Simulation summary

PBE run on InGaS3 (R32) finished: E_form = -0.48 eV/atom
PET-OMat-S (machine-learned potential) run on orthorhombic ordered W₀.₅Mo₀.₅Te₂ (Pmma) (remark: doubtful: it includes the strain energy of another functional's geometry) finished: E_form = -0.17 eV/atom
PBEsol run on hexagonal Fe₂InSb (P6̄m2) finished: E_form = 0.03 eV/atom
PBE+rVV10L run on cubic YB₆ (Pm3̄m) (remark: doubtful: it includes the strain energy of another functional's geometry) finished: E_form = -0.40 eV/atom
MACE-MPA-0+D3(BJ) (machine-learned potential) run on SiO2 (P6222) finished: E_form = -2.99 eV/atom; vs experiment: SiO2 (α-quartz, P3121): formation enthalpy -217 kcal/mol (298 K)
rSCAN run on cubic ordered Al₀.₂₅In₀.₇₅As (P4̄3m) (remark: doubtful: it includes the strain energy of another functional's geometry) finished: E_form = -0.45 eV/atom
r²SCAN run on monoclinic ordered Mg₀.₅Cd₀.₅Cl₂ (C2/m) (remark: doubtful: it includes the strain energy of another functional's geometry) finished: E_form = -1.73 eV/atom
vdW-DF run on cubic CaZnMn₄Se₈ (F4̄3m) (remark: not the ground state; doubtful: it includes the strain energy of another functional's geometry) finished: E_form = -0.63 eV/atom
PBE run on FeB-type TiSi (Pnma) (remark: doubtful: it includes the strain energy of another functional's geometry) finished: E_form = -0.76 eV/atom; vs experiment: formation enthalpy -39.2 kcal/mol (orthorhombic)
PBEsol run on monoclinic ordered In₀.₄Ga₀.₆N (C2) finished: E_form = -0.32 eV/atom
PBE run on InGaNAs (P3m1) finished: E_form = 0.22 eV/atom
PBE+D3(BJ) run on orthorhombic ordered Ge₀.₅Si₀.₅O₂ (Cmmm) (remark: doubtful: it includes the strain energy of another functional's geometry) finished: E_form = -2.19 eV/atom
MS2 run on monoclinic Cd₄ZnSe₃S₂ (Cm) (remark: doubtful: it includes the strain energy of another functional's geometry) finished: E_form = -0.59 eV/atom
MACE-MPA-0 (machine-learned potential) run on monoclinic In₄Ga₆ScAlN₁₂ (Cm) finished: E_form = -0.44 eV/atom
PBEsol run on orthorhombic Li₄Ag₄SO₃ (Imm2) (remark: doubtful: it includes the strain energy of another functional's geometry) finished: E_form = -0.90 eV/atom
PBEsol run on Zn2SnSiN4 (Pc) finished: E_form = -0.42 eV/atom
PBEsol run on hexagonal ordered Hf₀.₅Zr₀.₅N (P6̄m2) finished: E_form = -1.94 eV/atom
r²SCAN run on SnGeBiSb₃Se₈, atomically thin sheet (remark: doubtful: it includes the strain energy of another functional's geometry) finished: E_form = -0.26 eV/atom
r²SCAN run on monoclinic TiVO₄ (Pc) (remark: doubtful: it includes the strain energy of another functional's geometry) finished: E_form = -2.94 eV/atom
LDA run on β-ZrNCl, atomically thin sheet, 1L finished: E_form = -2.23 eV/atom
PET-OMat-S (machine-learned potential) run on rock-salt ScN (Fm-3m) finished: E_form = -1.97 eV/atom; vs experiment: formation enthalpy -285 kJ/mol (298 K)
PBE run on orthorhombic Cu₃AsS₄ (Pmn2₁) finished: E_form = -0.21 eV/atom; vs experiment: formation enthalpy -179 kJ/mol (enargite, 298.15 K)
AM05 run on orthorhombic ordered Hf₀.₅Ti₀.₅Ge (Amm2) (remark: doubtful: it includes the strain energy of another functional's geometry) finished: E_form = -0.53 eV/atom
r²SCAN run on Y2Bi3SbO8Br2 (I4mm) finished: E_form = -2.20 eV/atom